Compound & Case & Theory & Remark & Result \\
\hline
V_C near the SiO2/4H-SiC(1-100) interface & 1.2 Å into the 4H-SiC from interface 2, at a site bonded to 4 Si, Fermi level at the VBM of 4H-SiC, against graphite & DFT (r2SCAN) & one site in one model; not converged with the cell's size; not checked against measurements & formation energy (charge +2) 2.37 eV \\
C(CH3)(SiH2)CHCHCHCH ring adsorbed on the silicon-terminated (210) face of HfSi (axes ordered b < c < a) & - & r²SCAN+rVV10//rev-vdW-DF2 & the same calculation in rev-vdW-DF2 missed its lab check & formation energy (against CH4(g), SiH4(g) and H2(g)) 5.76 eV \\
CCHCHCCHC* on tetragonal MoSi2(110) (Mo/Si termination) & - & r²SCAN+rVV10//rev-vdW-DF2 & the same calculation in rev-vdW-DF2 missed its lab check & formation energy (against CH4(g) and H2(g)) 7.13 eV \\
Me-amd adsorbed on Al/Ru-terminated RuAl(110) & Me-amd: N,N'-dimethylacetamidinate & r²SCAN+rVV10//rev-vdW-DF2 & the same calculation in rev-vdW-DF2 missed its lab check; the slab's lower magnetic state isn't used & formation energy (against CH4(g), NH3(g) and H2(g)) 3.30 eV \\
interstitial oxygen in amorphous indium zinc oxide (In:Zn = 2:1) & at a site where it rests at charge 0 as a peroxide ion, with O bonded to In at 2.11 Å, In at 2.23 Å, and O bonded to Zn at 1.97 Å, In at 2.20 Å, Fermi level at the conduction band minimum, against ½O2 & HISS & a learned potential made the glass; not checked against measurements, and a related check on crystals missed; a single hole may be bound too weakly; one site in one model; includes a lasting rearrangement of the glass & formation energy (charge -1) -0.13 eV \\
interstitial chlorine in amorphous gallium zinc oxide (Ga:Zn = 1:1) & at a site where it rests at charge -1 as a chloride ion, with Cl bonded to Zn at 2.39 Å, Zn at 2.41 Å, Fermi level at the conduction band minimum, against ½Cl2 & HISS & a learned potential made the glass; not checked against measurements; one site in one model & formation energy (charge -1) -2.40 eV \\
SiH3SiH2* on iPr-amd-precovered Si-terminated CoSi2(111) (1.3 iPr-amd per nm²) & 1.49 nm² cell, iPr-amd: N,N'-diisopropylacetamidinate & rev-vdW-DF2 & this method missed its lab check on clean surfaces & formation energy (against SiH4(g) and H2(g)) -0.79 eV \\
SiIN(CH3)2(ads) on Ti5Si3(0001) with Si/Ti termination & - & optB88-vdW//rev-vdW-DF2 & the same calculation in rev-vdW-DF2 missed its lab check; the program warned about an electronic state & formation energy (against CH4(g), NH3(g), SiH4(g), HI(g) and H2(g)) -1.98 eV \\
Sc(cyclo[CCHCHCHCH]) adsorbed on Al/Sc-terminated Al3Sc(111) precovered with 6.9 Sc per nm² & 1.16 nm² cell & optB88-vdW//rev-vdW-DF2 & the same calculation in rev-vdW-DF2 missed its lab check on clean surfaces & formation energy (against Sc(s), CH4(g) and H2(g)) 3.03 eV; change in adsorption energy from the clean surface (positive if weaker) -1.07 eV \\
SiHI2/NiSi(111) adsorption system (Ni/Si-terminated, 2.6 PF3/nm² preadsorbed) & 1.16 nm² cell & r²SCAN+rVV10//rev-vdW-DF2 & the same calculation in rev-vdW-DF2 missed its lab check on clean surfaces; an adsorbed state may be short-lived & formation energy (against HI(g), SiH4(g) and H2(g)) -2.77 eV; change in adsorption energy from the clean surface (positive if weaker) 0.17 eV \\
O interstitial near the amorphous HfO2/monolayer WS2 interface & 0.3 Å into the monolayer WS2 from interface 1, bonded to 3 Hf at charge +1, bonded to 3 Hf at charge -2, Fermi level at the VBM of monolayer WS2, against O2 molecules & HSE06+D3(BJ) & one site in one model; includes a wider rearrangement of the stack; the defect moves or rebonds away from this site; not converged with the cell's size; not checked against measurements & formation energy (charge 0) -0.67 eV \\
BH2 adsorbed on the Mo(321) surface precovered with 3.6 × 10^14 N(CH3)2/cm² & 1.11 nm² cell & r²SCAN+rVV10//rev-vdW-DF2 & the same calculation in rev-vdW-DF2 missed its lab check on clean surfaces; the layer rearranges into a higher form than its reference, and a lower one may exist & formation energy (against BH3(g) and H2(g)) -2.64 eV; change in adsorption energy from the clean surface (positive if weaker) 0.32 eV \\
substitutional Ga on an Hf site near the amorphous HfO2/amorphous InGa3Zn2O8 interface & 1.7 Å into the amorphous HfO2 from interface 1, at a site bonded to 5 O, Fermi level at the VBM of amorphous InGa3Zn2O8, against α-Ga and hcp Hf & hybrid DFT (HSE06) & one site in one model; a hybrid's energy for a metal is a doubtful reference; not checked against measurements & formation energy (charge 0) 6.95 eV; formation energy (charge -1) 8.00 eV \\
SiH3SiH2 on CO-covered, Si-terminated Mo3Si(110) (CO coverage 3.0 nm⁻²) & 1.35 nm² cell & optB88-vdW//rev-vdW-DF2 & the same calculation in rev-vdW-DF2 missed its lab check on clean surfaces; an adsorbate has partly split & formation energy (against SiH4(g) and H2(g)) -1.65 eV; change in adsorption energy from the clean surface (positive if weaker) 0.01 eV \\
sulfur on the oxygen site near the a-Al2O3/1L-MoS2 interface & 6.6 Å into the amorphous Al2O3 from interface 1, at a site bonded to 3 Al, Fermi level at the VBM of monolayer MoS2, against orthorhombic S8 and O2 molecules & HISS & one site in one model; not checked against measurements & formation energy (charge +1) 4.15 eV; formation energy (charge 0) 4.15 eV \\
near-interface oxygen vacancy in a-ZrO2/a-Al2O3 & 0.1 Å into the amorphous Al2O3 from interface 1, at a site bonded to 2 Al + 1 Zr, Fermi level at the VBM of amorphous ZrO2, against O2 molecules & hybrid DFT (HSE06) & one site in one model; includes a wider rearrangement of the stack; not converged with the cell's size; a lower structure may be missing; not checked against measurements & formation energy (charge +2) -1.78 eV \\